DFT results

Within rev-vdW-DF2, C4Cl3CoO4Ge in R3, No. 146 is found to have an effective mass of electrons of 2.61 mₑ.